Simulation summary

Compound & System & Functional & Remark & Binding energy (positive if bound) relative to 2 separate atoms of interstitial F 5.5 Å into the amorphous HfO2 (Fermi level at the VBM of amorphous InGaZnO4) [eV] & Binding energy (positive if bound) relative to 2 separate atoms of interstitial F 5.5 Å into the amorphous HfO2 (Fermi level at mid-gap of amorphous InGaZnO4) [eV] \\
\hline
O vacancy with 2 added F atoms near the amorphous HfO2/amorphous InGaZnO4 interface & within non-crystalline HfO2, 0.0 Å from interface no. 1 & HSE06 hybrid DFT & one site in one model; includes a wider rearrangement of the stack; a lower structure may be missing; not checked against measurements & 4.13 & 1.50 \\